{"compound": "AgFeMo2O8", "space_group": "C2/m", "method": "r²SCAN+rVV10", "B_0 [GPa]": 48}
{"compound": "Na3Y(CO3)3", "space_group": "Ama2", "system": "(110) slab", "method": "r²SCAN+rVV10", "surface energy γ [J/m^2]": 0.92}
{"compound": "A15 Mo3Sn", "space_group": "Pm-3n", "method": "PBEsol", "modulus of elasticity in shear [GPa]": 112, "Young modulus [GPa]": 289}
{"compound": "Zr8O7Se9", "space_group": "R3", "system": "no spin", "method": "r²SCANh", "volume per atom [Å³/atom]": 17.6}
{"compound": "RbTlSe3", "space_group": "P21/c", "method": "r²SCAN", "ΔE_f [eV atom⁻¹]": -0.61}
{"compound": "SrZr3O", "space_group": "Cmcm", "method": "r²SCAN", "volume per atom [Å³/atom]": 24.3}
{"compound": "stannite CuZn2InS4", "space_group": "I-42m", "method": "an optimally tuned hybrid (PBE-based)", "optimally tuned short-range exact-exchange fraction [%]": 27.1, "mean-square spread of the Wannier orbital chosen for optimal tuning [Å²]": 0.67}
{"compound": "Ga4As3P", "space_group": "P-43m", "method": "DD-RSH-CAM with spin-orbit coupling", "calculated difference between the lowest direct and fundamental band gaps (E_dir − E_g) in DD-RSH-CAM [eV]": 0.00}
{"compound": "IrPt", "space_group": "R-3m", "method": "r²SCAN", "calculated band-gap energy [eV]": 0.00}
{"compound": "SrNi2Ir3", "space_group": "P6/mmm", "system": "(30-31) surface, no spin", "method": "r²SCAN", "surface energy γ [J/m^2]": 2.00}
{"compound": "Zn3Bi4Sb2", "space_group": "P-1", "system": "(010) slab", "method": "r²SCAN+rVV10", "E_vac − E_F [eV]": 4.24}
{"compound": "ordered Sn0.5Ge0.5O2", "space_group": "I41md", "system": "neutral O monovacancy", "method": "r²SCAN", "net magnetic moment of the vacancy supercell relative to the pristine supercell [Bohr magnetons]": 0.00}
{"compound": "Cs2RbSbCl6", "space_group": "Fm-3m", "method": "HSE06", "calculated band-gap energy [eV]": 4.16}
{"compound": "ordered CdTe0.5Se0.5", "space_group": "I-42d", "system": "(110) slab", "method": "r²SCAN", "ionization potential (IP) [eV]": 5.74}
{"compound": "TiO2(B)", "space_group": "C2/m", "method": "HSE06", "calculated band-gap energy [eV]": 4.40, "experiment": "band gap 3.0 eV (TiO2 (B), n-type)"}
{"compound": "CoTe7S7O29(SO3)", "space_group": "P1", "method": "r²SCAN", "remark": "the magnetic order is undecided", "magnetic moment per atom [μB per atom]": 0.06}
{"compound": "Ti3PtC", "space_group": "Cmcm", "method": "r²SCAN", "volume per atom [Å³/atom]": 14.1}
{"compound": "Ag2CdSiSe2S2", "space_group": "C2", "system": "Ga-on-Si substitution", "method": "the study of a defect (r²SCAN, against HSE06's band edges)", "defect formation energy E_f (E_F at midgap, most favorable chemical potentials) [eV]": 0.16}
{"compound": "Ag8MoSb7S8", "space_group": "P1", "method": "r²SCAN+rVV10", "modulus of elasticity in shear [GPa]": 13, "Young modulus [GPa]": 35}
{"compound": "NiAs-type PtSb", "space_group": "P63/mmc", "method": "r²SCAN+rVV10", "B_0 [GPa]": 144}
{"compound": "Co8AlB15O32", "space_group": "P1", "method": "r²SCAN+U", "calculated density [g cm⁻³]": 4.32, "energy above the convex hull of competing phases [meV atom⁻¹]": 72}
{"compound": "Ba4Nb2WO12", "space_group": "R3m", "system": "(11-20) surface", "method": "HSE06, as a correction to r²SCAN+rVV10", "remark": "a learned potential puts a cut that couldn't be used 0.38 J/m² lower", "IP_HSE06 [eV]": 7.39, "electron affinity χ calculated with HSE06 [eV]": 3.21}
{"compound": "ordered Hg0.125Cd0.875Te", "space_group": "F-43m", "method": "HSE06", "calculated band-gap energy [eV]": 1.27}
{"compound": "NiS2O6F2", "space_group": "P-3", "method": "r²SCAN+U+rVV10", "calculated density [g cm⁻³]": 3.08, "energy above the convex hull of competing phases [meV atom⁻¹]": -45}